O vacancy occupied by two H in amorphous In-Ga-Zn oxide with In:Ga:Zn = 1:3:2 by HISS (remark: a learned potential made the glass; not checked against measurements) -> standard deviation over sites of the reaction energy per H of filling the vacancy from H2 gas (charge 0 when empty and 0 when filled, Fermi level at the conduction band minimum) 0.09 eV, standard deviation over sites of the reaction energy per H of filling the vacancy from H2 gas (charge +2 when empty and 0 when filled, Fermi level at the conduction band minimum) 0.33 eV
O vacancy occupied by two H in amorphous In-Ga oxide with In:Ga = 2:1 by r2SCAN (remark: a learned potential made the glass; not checked against measurements; only 4 of 8 sites gave a value) -> standard deviation over sites of the reaction energy per H of filling the vacancy from H2 gas (charge 0 when empty and 0 when filled, Fermi level at the conduction band minimum) 0.16 eV, standard deviation over sites of the reaction energy per H of filling the vacancy from H2 gas (charge +2 when empty and 0 when filled, Fermi level at the conduction band minimum) 0.16 eV
O vacancy occupied by two H in amorphous In-Ga oxide with In:Ga = 1:5 by HSE06 (relaxed in HSE06) (remark: a learned potential made the glass; not checked against measurements) -> standard deviation over sites of the reaction energy per H of filling the vacancy from H2 gas (charge 0 when empty and 0 when filled, Fermi level at the conduction band minimum) 0.09 eV, standard deviation over sites of the reaction energy per H of filling the vacancy from H2 gas (charge +2 when empty and 0 when filled, Fermi level at the conduction band minimum) 0.42 eV
H-occupied O vacancy in amorphous In-Zn oxide with In:Zn = 1:3 by r2SCAN (remark: a learned potential made the glass; not checked against measurements) -> standard deviation over sites of the reaction energy per H of filling the vacancy from H2 gas (charge 0 when empty and +1 when filled, Fermi level at the conduction band minimum) 0.28 eV, standard deviation over sites of the reaction energy per H of filling the vacancy from H2 gas (charge +2 when empty and +1 when filled, Fermi level at the conduction band minimum) 0.38 eV
O vacancy filled by one H in amorphous In-Ga-Zn oxide, In:Ga:Zn atomic ratio 2:3:1 by HSE06 (relaxed in HSE06) (remark: a learned potential made the glass; not checked against measurements) -> standard deviation over sites of the reaction energy per H of filling the vacancy from H2 gas (charge 0 when empty and +1 when filled, Fermi level at the conduction band minimum) 0.40 eV, standard deviation over sites of the reaction energy per H of filling the vacancy from H2 gas (charge +2 when empty and +1 when filled, Fermi level at the conduction band minimum) 0.55 eV
O vacancy occupied by two H in amorphous In-Zn oxide with In:Zn = 1:1 by HSE06 (remark: a learned potential made the glass; not checked against measurements) -> standard deviation over sites of the reaction energy per H of filling the vacancy from H2 gas (charge 0 when empty and 0 when filled, Fermi level at the conduction band minimum) 0.15 eV, standard deviation over sites of the reaction energy per H of filling the vacancy from H2 gas (charge +2 when empty and 0 when filled, Fermi level at the conduction band minimum) 0.26 eV
an O vacancy holding two H in amorphous InGaZnO4 (cooled at 270 K/ps) by HISS (remark: a learned potential made the glass; not checked against measurements) -> standard deviation over sites of the reaction energy per H of filling the vacancy from H2 gas (charge 0 when empty and 0 when filled, Fermi level at the conduction band minimum) 0.28 eV, standard deviation over sites of the reaction energy per H of filling the vacancy from H2 gas (charge +2 when empty and 0 when filled, Fermi level at the conduction band minimum) 0.47 eV
an O vacancy holding two H in amorphous Ga2O3 by DD-PBE0 (remark: a learned potential made the glass; not checked against measurements) -> standard deviation over sites of the reaction energy per H of filling the vacancy from H2 gas (charge 0 when empty and 0 when filled, Fermi level at the conduction band minimum) 0.08 eV, standard deviation over sites of the reaction energy per H of filling the vacancy from H2 gas (charge +2 when empty and 0 when filled, Fermi level at the conduction band minimum) 0.39 eV
H-occupied O vacancy in amorphous Ga-Zn oxide with Ga:Zn = 1:2 by DD-PBE0 (remark: a learned potential made the glass; not checked against measurements) -> standard deviation over sites of the reaction energy per H of filling the vacancy from H2 gas (charge 0 when empty and +1 when filled, Fermi level at the conduction band minimum) 0.28 eV, standard deviation over sites of the reaction energy per H of filling the vacancy from H2 gas (charge +2 when empty and +1 when filled, Fermi level at the conduction band minimum) 0.39 eV
an O vacancy holding one H in amorphous In-Ga-Zn oxide (In:Ga:Zn = 1:1:4) by HSE06 (remark: a learned potential made the glass; not checked against measurements) -> standard deviation over sites of the reaction energy per H of filling the vacancy from H2 gas (charge 0 when empty and +1 when filled, Fermi level at the conduction band minimum) 0.21 eV, standard deviation over sites of the reaction energy per H of filling the vacancy from H2 gas (charge +2 when empty and +1 when filled, Fermi level at the conduction band minimum) 0.24 eV
H-occupied O vacancy in amorphous Ga-Zn oxide with Ga:Zn = 5:1 by HISS (remark: a learned potential made the glass; not checked against measurements) -> standard deviation over sites of the reaction energy per H of filling the vacancy from H2 gas (charge 0 when empty and +1 when filled, Fermi level at the conduction band minimum) 0.50 eV, standard deviation over sites of the reaction energy per H of filling the vacancy from H2 gas (charge +2 when empty and +1 when filled, Fermi level at the conduction band minimum) 0.69 eV
O vacancy filled by one H in amorphous In-Ga-Zn oxide, In:Ga:Zn atomic ratio 4:1:1 by HISS (remark: a learned potential made the glass; not checked against measurements) -> standard deviation over sites of the reaction energy per H of filling the vacancy from H2 gas (charge 0 when empty and +1 when filled, Fermi level at the conduction band minimum) 0.22 eV, standard deviation over sites of the reaction energy per H of filling the vacancy from H2 gas (charge +2 when empty and +1 when filled, Fermi level at the conduction band minimum) 0.51 eV
O vacancy filled by one H in amorphous In-Ga-Zn oxide, In:Ga:Zn atomic ratio 1:4:1 by HISS (remark: a learned potential made the glass; not checked against measurements) -> standard deviation over sites of the reaction energy per H of filling the vacancy from H2 gas (charge 0 when empty and +1 when filled, Fermi level at the conduction band minimum) 0.45 eV, standard deviation over sites of the reaction energy per H of filling the vacancy from H2 gas (charge +2 when empty and +1 when filled, Fermi level at the conduction band minimum) 0.46 eV
O vacancy occupied by two H in amorphous In-Zn oxide with In:Zn = 2:1 by r2SCAN (remark: a learned potential made the glass; not checked against measurements) -> standard deviation over sites of the reaction energy per H of filling the vacancy from H2 gas (charge 0 when empty and 0 when filled, Fermi level at the conduction band minimum) 0.14 eV, standard deviation over sites of the reaction energy per H of filling the vacancy from H2 gas (charge +2 when empty and 0 when filled, Fermi level at the conduction band minimum) 0.54 eV
O vacancy occupied by two H in amorphous In-Ga oxide with In:Ga = 1:1 by r2SCAN (remark: a learned potential made the glass; not checked against measurements) -> standard deviation over sites of the reaction energy per H of filling the vacancy from H2 gas (charge 0 when empty and 0 when filled, Fermi level at the conduction band minimum) 0.19 eV, standard deviation over sites of the reaction energy per H of filling the vacancy from H2 gas (charge +2 when empty and 0 when filled, Fermi level at the conduction band minimum) 0.40 eV
an O vacancy holding one H in amorphous Ga-Zn oxide (Ga:Zn = 2:1) by DD-PBE0 (remark: a learned potential made the glass; not checked against measurements) -> standard deviation over sites of the reaction energy per H of filling the vacancy from H2 gas (charge 0 when empty and +1 when filled, Fermi level at the conduction band minimum) 0.38 eV, standard deviation over sites of the reaction energy per H of filling the vacancy from H2 gas (charge +2 when empty and +1 when filled, Fermi level at the conduction band minimum) 0.50 eV